Calculated properties

## pair of neutral Ir and Au atoms in vacuum, lowest electronic state found, positive when Au carries the partial positive charge
scalar-relativistic r²SCAN results
μ(R = 1.6 Å): 0.68 D
μ(R = 1.8 Å): 0.97 D
μ(R = 2 Å): 0.15 D
μ(R = 2.2 Å): 0.03 D
μ(R = 2.4 Å): -0.14 D